Relaxed structures from a DFT study of these cases:
- the sublimation Ga2(C5H12N3)2(NMe2)4(s) → Ga2(C5H12N3)2(NMe2)4(g) (C5H12N3 has SMILES CN(C)C(=[N-])N(C)C); molecular crystal, hypothetical packing copied from the Al analogue, an ordered model of a disordered crystal
- the sublimation 1/2 Ga2(C5H12N3)2(NMe2)4(s) → GaC9H24N5(g) (C5H12N3 has SMILES CN(C)C(=[N-])N(C)C); molecular crystal, hypothetical packing copied from the Al analogue, an ordered model of a disordered crystal
- solid Ga2(C5H12N3)2(NMe2)4 (C5H12N3 has SMILES CN(C)C(=[N-])N(C)C); molecular crystal, hypothetical packing copied from the Al analogue, an ordered model of a disordered crystal
- gaseous Ga2(C5H12N3)2(NMe2)4 (C5H12N3 has SMILES CN(C)C(=[N-])N(C)C); hypothetical packing copied from the Al analogue, an ordered model of a disordered crystal
- gaseous GaC9H24N5, the monomer of Ga2(C5H12N3)2(NMe2)4 (C5H12N3 has SMILES CN(C)C(=[N-])N(C)C); hypothetical packing copied from the Al analogue, an ordered model of a disordered crystal

They can include metastable forms, forms that only their symmetry keeps from distorting, and reference structures, such as a clean host or a free molecule. Many lattices were held, and may come from another functional.

The crystal (GaC9H24N5), relaxed in rev-vdW-DF2 with the lattice free:
{"group": "P-1", "cell": {"a": 8.431, "b": 10.254, "c": 16.353, "alpha": 82.99, "beta": 82.21, "gamma": 72.14}, "sites": [["C", "2i", 0.0258, 0.0627, 0.6087], ["C", "2i", 0.1219, 0.5417, 0.399], ["C", "2i", 0.124, 0.1974, 0.0397], ["C", "2i", 0.1412, 0.9761, 0.8851], ["C", "2i", 0.1846, 0.8164, 0.6138], ["C", "2i", 0.1944, 0.2984, 0.4288], ["C", "2i", 0.201, 0.3295, 0.1358], ["C", "2i", 0.2041, 0.4256, 0.8303], ["C", "2i", 0.2378, 0.8379, 0.2194], ["C", "2i", 0.2552, 0.3268, 0.7013], ["C", "2i", 0.2764, 0.5328, 0.0648], ["C", "2i", 0.3036, 0.4751, 0.2121], ["C", "2i", 0.3071, 0.7821, 0.8151], ["C", "2i", 0.331, 0.9942, 0.591], ["C", "2i", 0.3663, 0.5808, 0.5949], ["C", "2i", 0.3699, 0.761, 0.4829], ["C", "2i", 0.3745, 0.9943, 0.2518], ["C", "2i", 0.404, 0.2259, 0.0204], ["Ga", "2i", 0.0156, 0.6064, 0.7029], ["Ga", "2i", 0.0299, 0.1281, 0.2279], ["H", "2i", 0.0051, 0.7557, 0.9338], ["H", "2i", 0.0178, 0.1455, 0.5581], ["H", "2i", 0.0215, 0.1069, 0.6677], ["H", "2i", 0.0218, 0.059, 0.89], ["H", "2i", 0.0412, 0.6316, 0.3652], ["H", "2i", 0.0826, 0.9762, 0.3886], ["H", "2i", 0.1058, 0.5617, 0.4654], ["H", "2i", 0.1216, 0.8263, 0.2019], ["H", "2i", 0.124, 0.5096, 0.8667], ["H", "2i", 0.1273, 0.2061, 0.9717], ["H", "2i", 0.1506, 0.9137, 0.9464], ["H", "2i", 0.1605, 0.2046, 0.4227], ["H", "2i", 0.1636, 0.087, 0.0619], ["H", "2i", 0.182, 0.6316, 0.0794], ["H", "2i", 0.1917, 0.3086, 0.496], ["H", "2i", 0.195, 0.5598, 0.2341], ["H", "2i", 0.1973, 0.3265, 0.8645], ["H", "2i", 0.2176, 0.3374, 0.6383], ["H", "2i", 0.2443, 0.4982, 0.01], ["H", "2i", 0.2445, 0.0244, 0.8778], ["H", "2i", 0.2455, 0.2259, 0.7317], ["H", "2i", 0.2542, 0.5363, 0.375], ["H", "2i", 0.2612, 0.7776, 0.2807], ["H", "2i", 0.2945, 0.5239, 0.5693], ["H", "2i", 0.3103, 0.8696, 0.4646], ["H", "2i", 0.3124, 0.7084, 0.8721], ["H", "2i", 0.3213, 0.7226, 0.7615], ["H", "2i", 0.3247, 0.3886, 0.2602], ["H", "2i", 0.3251, 0.0459, 0.6474], ["H", "2i", 0.3281, 0.2814, 0.402], ["H", "2i", 0.3368, 0.4265, 0.8293], ["H", "2i", 0.3371, 0.6981, 0.4412], ["H", "2i", 0.3431, 0.7855, 0.1745], ["H", "2i", 0.3442, 0.066, 0.5362], ["H", "2i", 0.3508, 0.5644, 0.6628], ["H", "2i", 0.3654, 0.1034, 0.2538], ["H", "2i", 0.3913, 0.3194, 0.6951], ["H", "2i", 0.3931, 0.9426, 0.3156], ["H", "2i", 0.3995, 0.5518, 0.0505], ["H", "2i", 0.4057, 0.2541, 0.9531], ["H", "2i", 0.4152, 0.5122, 0.2015], ["H", "2i", 0.4188, 0.819, 0.8115], ["H", "2i", 0.442, 0.9038, 0.5897], ["H", "2i", 0.4564, 0.1127, 0.0305], ["H", "2i", 0.4844, 0.2733, 0.0461], ["H", "2i", 0.4915, 0.9466, 0.2121], ["H", "2i", 0.4927, 0.2595, 0.5255], ["H", "2i", 0.4999, 0.5391, 0.5729], ["N", "2i", 0.0797, 0.7781, 0.6711], ["N", "2i", 0.0806, 0.4177, 0.3896], ["N", "2i", 0.1061, 0.2951, 0.1996], ["N", "2i", 0.1519, 0.4384, 0.7485], ["N", "2i", 0.1543, 0.8958, 0.8165], ["N", "2i", 0.1795, 0.9529, 0.5927], ["N", "2i", 0.2283, 0.9806, 0.2207], ["N", "2i", 0.2337, 0.2694, 0.0615], ["N", "2i", 0.2792, 0.4304, 0.1352], ["N", "2i", 0.3124, 0.7263, 0.5686]]}

A free molecule (18 C, 2 Ga, 48 H and 10 N atoms), relaxed in rev-vdW-DF2:
78
pbc="F F F"
H -1.488 2.392 -2.674
H -1.371 1.646 -4.297
H -0.215 1.18 -3.011
H -4.183 -0.128 -2.702
H -3.678 0.504 -4.3
H -3.85 1.615 -2.908
H -2.437 -1.724 -3.988
H -3.831 -2.605 -3.289
H -2.186 -3.304 -3.193
H -1.866 -3.33 -0.716
H -3.633 -3.046 -0.76
H -2.574 -1.961 0.193
H -0.222 1.956 2.575
H 0.691 3.328 1.879
H 0.718 3.041 3.646
H 3.96 1.727 2.48
H 3.245 2.604 3.868
H 3.164 3.305 2.224
H 2.659 0.126 4.21
H 2.872 -1.617 3.876
H 4.264 -0.503 3.721
H 3.011 -1.176 0.243
H 2.663 -2.39 1.511
H 4.286 -1.641 1.411
H 1.414 4.588 -1.646
H -0.301 4.094 -1.618
H 0.775 3.53 -2.928
H 3.157 2.867 -1.193
H 2.462 1.78 -2.423
H 2.632 1.222 -0.733
H -3.853 2.126 0.499
H -2.938 1.635 1.949
H -2.889 0.621 0.477
H -2.654 4.307 0.41
H -0.869 4.303 0.451
H -1.802 3.842 1.903
H 1.23 -2.86 -3.15
H 2.451 -1.771 -2.441
H 0.762 -1.216 -2.626
H 2.942 -3.524 -0.752
H 1.668 -4.582 -1.406
H 1.622 -4.092 0.31
H -1.914 -3.849 1.776
H -0.429 -4.312 2.642
H -0.452 -4.305 0.857
H -0.534 -2.134 3.844
H -1.976 -1.644 2.915
H -0.505 -0.627 2.882
C -1.805 -0.505 -1.824
C 1.805 0.505 1.824
N -2.147 0.382 -2.832
N -2.523 -1.688 -1.888
N 1.859 1.687 2.545
N 2.811 -0.38 2.175
N 1.061 2.597 -1.02
N -1.756 2.391 0.327
N 1.035 -2.593 -1.055
N -0.34 -2.395 1.748
N -0.905 -0.253 -0.915
N 0.905 0.253 0.915
C -1.256 1.458 -3.216
C -3.537 0.598 -3.209
C -2.762 -2.36 -3.158
C -2.648 -2.55 -0.73
C 0.698 2.547 2.66
C 3.125 2.361 2.798
C 3.174 -0.598 3.569
C 3.206 -1.454 1.286
C 0.718 3.742 -1.832
C 2.376 2.093 -1.354
C -2.899 1.662 0.833
C -1.763 3.76 0.79
C 1.382 -2.086 -2.366
C 1.846 -3.737 -0.706
C -0.801 -3.765 1.749
C -0.859 -1.668 2.887
Ga -0.204 1.465 -0.204
Ga 0.204 -1.465 0.204

A free molecule (9 C, 1 Ga, 24 H and 5 N atoms), relaxed in rev-vdW-DF2:
39
pbc="F F F"
H -1.788 -1.065 0.77
H -0.927 -1.86 -0.591
H -2.71 -1.82 -0.56
H -2.005 0.846 -2.953
H -3.138 -0.499 -2.626
H -1.405 -0.836 -2.913
H -3.421 1.834 -1.226
H -3.049 3.293 -0.266
H -2.954 3.352 -2.051
H 0.574 3.07 -0.974
H -0.57 3.805 0.175
H -0.672 4.221 -1.569
H 3.312 -2.955 -0.454
H 3.545 -1.96 1.014
H 4.316 -1.482 -0.516
H 1.909 -1.842 -2.382
H 2.993 -0.429 -2.267
H 1.237 -0.221 -2.031
H 0.769 0.212 4.329
H -0.679 -0.736 3.896
H -0.272 0.746 2.978
H 2.263 -1.857 3.916
H 2.029 -2.715 2.366
H 0.743 -2.733 3.596
N -0.044 0.968 0.253
C -1.02 1.067 -0.573
N -1.86 0.023 -1.022
N -1.372 2.31 -1.118
N 2.239 -1.11 -0.406
N 0.948 -0.91 2.535
Ga 1.006 -0.436 0.77
C -1.808 -1.238 -0.314
C -2.117 -0.121 -2.452
C -2.772 2.714 -1.171
C -0.461 3.41 -0.855
C 3.395 -1.914 -0.073
C 2.085 -0.894 -1.83
C 0.156 -0.137 3.472
C 1.524 -2.1 3.123

A free molecule (9 C, 1 Ga, 24 H and 5 N atoms), relaxed in rev-vdW-DF2:
39
pbc="F F F"
H -2.86 2.129 0.803
H -3.829 1.455 -0.543
H -2.288 2.298 -0.881
H -1.422 -1.298 -1.131
H -1.033 0.28 -1.897
H -2.71 -0.327 -1.898
H -3.68 0.013 1.736
H -3.058 -0.784 3.208
H -3.546 0.936 3.263
H 0.152 1.042 3.082
H -0.583 -0.423 3.776
H -1.248 1.191 4.201
H 1.937 3.163 -0.451
H 0.399 2.287 -0.224
H 0.893 2.825 -1.858
H 3.826 2.02 -1.451
H 2.942 1.538 -2.923
H 3.703 0.299 -1.881
H 2.121 -3.172 -2.638
H 3.603 -2.867 -1.695
H 2.837 -1.544 -2.622
H 0.82 -3.946 -0.686
H 0.779 -2.912 0.776
H 2.279 -3.778 0.329
N 0.006 -0.3 0.958
C -1.181 0.18 1.032
N -2.09 0.359 -0.033
N -1.719 0.568 2.268
N 1.943 1.138 -1.077
N 1.816 -2.074 -0.852
Ga 1.21 -0.406 -0.414
C -2.805 1.624 -0.168
C -1.788 -0.276 -1.297
C -3.072 0.165 2.634
C -0.799 0.593 3.392
C 1.262 2.403 -0.898
C 3.149 1.247 -1.87
C 2.63 -2.422 -1.996
C 1.404 -3.225 -0.073

A free molecule (9 C, 1 Ga, 24 H and 5 N atoms), relaxed in rev-vdW-DF2:
39
pbc="F F F"
H 0.138 3.235 0.324
H 1.913 3.322 0.24
H 1.049 4.117 1.598
H 2.288 1.065 3.192
H 2.011 2.808 3.491
H 3.161 2.285 2.224
H 0.843 -2.298 2.253
H -0.427 -1.848 1.083
H 1.307 -1.688 0.64
H -0.142 0.98 3.528
H 0.389 -0.641 4.072
H -1.132 -0.458 3.148
H 0.125 -1.939 -4.504
H -0.934 -2.509 -3.182
H 0.725 -3.137 -3.328
H 2.169 -0.514 -3.814
H 2.622 -1.736 -2.594
H 2.292 -0.05 -2.091
H -3.397 -0.725 0.59
H -3.632 0.868 -0.179
H -2.148 0.546 0.757
H -3.635 -1.801 -1.804
H -2.585 -1.108 -3.076
H -3.898 -0.132 -2.378
N 0.564 0.804 -0.162
C 0.747 0.842 1.107
N 1.109 2.038 1.742
N 0.649 -0.24 2.008
N 0.573 -1.164 -2.572
N -2.201 -0.365 -1.141
Ga -0.371 -0.331 -1.247
C 1.051 3.242 0.93
C 2.196 2.047 2.715
C 0.584 -1.578 1.461
C -0.095 -0.08 3.254
C 0.098 -2.226 -3.431
C 1.975 -0.851 -2.774
C -2.87 0.097 0.058
C -3.112 -0.879 -2.14
